DFT results

RPBE ΔSCF on r2SCAN+rVV10 geometries predicts that a Ga atom (in C2H6Ga; bonded to 2 C, and to 4 Mo of the surface) of the adsorbed product of the step GaMe3 → GaMe2* + Me* on bare Mo(110) surface (coverage 0.89 per nm²) (remark: not checked against measurements; the product may have lower forms) has a core-level Ga 2p3/2 binding-energy shift (relative to Ga bonded to 3 C in gaseous GaMe3, after adding the adsorbate-free surface's work function) of -2.50 eV.
PBEsol ΔSCF on r2SCAN+rVV10 geometries gives a Ga atom (bonded to 3 C, and to O of the surface) of intact adsorbed GaEt3 on amorphous HfO2 surface with OH at an areal density of 6.7 nm⁻² (coverage 0.84 per nm²) (remark: not checked against measurements; one small patch, and a learned potential made the glass) a core-level Ga 2p3/2 binding-energy shift (relative to Ga bonded to 3 C in gaseous GaEt3) of -2.49 eV.
PBEsol ΔSCF on r2SCAN+rVV10 geometries predicts that a surface Ga atom (bonded to 3 O, and to O of the adsorbate; 0.1 Å below the adsorbate-free surface's top heavy atom; Ga-O 1.81 to 1.87 Å, Ga-adsorbate O 1.87 Å) beside reacted acetic acid (split into C2H3O2 (on Ga) and H (on O)) on pristine β-Ga2O3(010) (coverage 0.73 per nm²) (remark: its lab check passed, but had no case like this; the surface is metastable, as it has a lower form; other products may be lower) has a Ga 2p3/2 core-level shift with respect to the substrate line of 0.76 eV.
PBEsol ΔSCF on r2SCAN+rVV10 geometries gives a surface Ga atom (bonded to 4 O; 2.0 Å below the surface's top heavy atom; one of 2 alike) of amorphous InGaZnO4 surface with OH at an areal density of 6.9 nm⁻² (remark: its lab check passed, but had no case like this; one small patch, and a learned potential made the glass; the surface is metastable, as it has a lower form) a Ga 2p3/2 core-level shift with respect to the substrate line of 0.21 eV.
r2SCAN ΔSCF on r2SCAN+rVV10 geometries gives a Ga atom (in C2H6GaO3; bonded to 2 C, and to 2 O of the surface) of the adsorbed product of the step O-GaMe2* + O3 → O-GaMe(CH2-OOOH)* (earlier: GaMe3 binds at O-H and loses Me as CH4) on α-cristobalite SiO2(101) with 4.9 single silanols per nm² (coverage 0.61 per nm²) (remark: not checked against measurements; the product may have lower forms) a XPS shift ΔEB of Ga 2p3/2 relative to Ga with 3 C neighbours in trimethylgallium vapour of 0.18 eV, an initial-state part of the Ga 2p3/2 shift (relative to Ga bonded to 3 C in gaseous GaMe3) of 0.75 eV and a final-state (screening) part of the Ga 2p3/2 shift (relative to Ga bonded to 3 C in gaseous GaMe3) of -0.57 eV.
r2SCAN ΔSCF on r2SCAN+rVV10 geometries gives a surface Ga atom (bonded to 3 N, and to Cl of the adsorbate; 0.1 Å above the adsorbate-free surface's top heavy atom) beside reacted BCl3 (split into BCl2 (on N) and Cl (on Ga)) on pristine GaN (10-10) facet (coverage 1.01 per nm²) (remark: its lab check passed, but had no case like this; other products may be lower) a Ga 2p3/2 core-level shift with respect to the substrate line of -0.01 eV, an initial-state contribution to the Ga 2p3/2 core-level shift relative to the substrate peak of -0.22 eV and a ΔBE_final(Ga 2p3/2) vs. substrate peak of 0.21 eV.
r2SCAN ΔSCF on r2SCAN+rVV10 geometries gives a surface Ga atom (bonded to 3 As, and to O of the adsorbate; 0.5 Å below the adsorbate-free surface's top heavy atom) beside intact adsorbed acetic acid on pristine GaAs (110) facet (coverage 0.74 per nm²) (remark: its lab check passed, but had no case like this) a Ga 2p3/2 core-level shift with respect to the substrate line of 0.19 eV, an initial-state contribution to the Ga 2p3/2 core-level shift relative to the substrate peak of -0.21 eV and a ΔBE_final(Ga 2p3/2) vs. substrate peak of 0.40 eV.
PBEsol ΔSCF on r2SCAN+rVV10 geometries predicts that a Ga atom (bonded to 3 C, and to O of the surface) of intact adsorbed GaEt3 on Si(100)-(2×1) slab with one OH at the same end of every dimer in a row and one H at the opposite end (coverage 0.85 per nm²) (remark: not checked against measurements) has a core-level Ga 2p3/2 binding-energy shift (relative to Ga bonded to 3 C in gaseous GaEt3) of -2.15 eV.
PBEsol ΔSCF on r2SCAN+rVV10 geometries predicts that a Ga atom (bonded to 6 O) of gaseous tris(acetylacetonato)gallium (Ga(acac)3) (isolated molecule) (remark: its lab check passed, but lacked some of these elements) has a XPS shift ΔEB of Ga 2p3/2 relative to Ga with 3 C neighbours in trimethylgallium vapour of -0.70 eV.
PBEsol ΔSCF on r2SCAN+rVV10 geometries predicts that a Ga atom (in C2H6Ga; bonded to 2 C, and to 2 Si and 2 Ti of the surface) of reacted GaMe3 (split into C2H6Ga (on Si and Ti) and CH3 (on Si and Ti)) on clean C54-TiSi2(001) (coverage 0.64 per nm²) (remark: not checked against measurements; the thin slab distorts; the surface is metastable, as it has a lower form; other products may be lower) has a core-level Ga 2p3/2 binding-energy shift (relative to Ga bonded to 3 C in gaseous GaMe3, after adding the adsorbate-free surface's work function) of -2.59 eV.
PBEsol ΔSCF on r2SCAN+rVV10 geometries gives a Ga atom (in CH3Ga; bonded to C, and to 2 N and Al of the surface) of reacted GaMe3 (split into CH3Ga (on Al and N) and 2 × CH3 (on Al)) on pristine AlN (10-10) facet (coverage 1.08 per nm²) (remark: not checked against measurements; other products may be lower) a XPS shift ΔEB of Ga 2p3/2 relative to Ga with 3 C neighbours in trimethylgallium vapour of -0.25 eV.
RPBE ΔSCF on r2SCAN+rVV10 geometries gives a Ga atom (bonded to 3 C, and to 2 Ni of the surface) of intact adsorbed GaMe3 on bare NiSi(010), in the setting Pnma, whose b is the shortest axis (coverage 0.89 per nm²) (remark: not checked against measurements; the thin slab distorts; the surface is metastable, as it has a lower form; at best metastable, as a reacted form is lower) a core-level Ga 2p3/2 binding-energy shift (relative to Ga bonded to 3 C in gaseous GaMe3, after adding the adsorbate-free surface's work function) of -2.32 eV.
PBEsol ΔSCF on r2SCAN+rVV10 geometries gives a Ga atom (bonded to 3 F, and to O of the surface) of intact adsorbed GaF3 on hydroxylated α-Al2O3(0001), with 15.3 bridging OH per nm² (coverage 0.73 per nm²) (remark: not checked against measurements) a Ga 2p3/2 XPS peak shift in binding energy, referenced to Ga with 3 bonded F neighbours in GaF3 vapour of -4.03 eV.